Calculated properties

Compound; Symmetry; System; Method; Remark; Result
rutile SnO2; P42/mnm; vacancy of O, net spin 1 μB at charge +1 and 0 μB at charge 0; HISS; such values missed their lab check; photoluminescence linewidth at 0 K for recombination of a valence-band hole with the defect in charge state 0 0.49 eV
Tl-doped 4H-SiC (P6₃mc, 3.0×10²¹ cm⁻³, 6.25% of C sites substituted); -; r2SCAN cell dimensions of the dopant-free crystal, periodic neutral dopants, h site 4-fold coordinated by Si, local point group 3m, spin-orbit effects excluded; r²SCAN; "not checked against measurements; the structure may be peculiar to so small a cell; another form is close in energy, and other methods may prefer it; the conduction band edge is ill-defined"; "shift on doping of the fourth-lowest level into which the conduction band edge splits 0.426 eV; spectral weight of the 4th-lowest sublevel of the split conduction band minimum 23 %"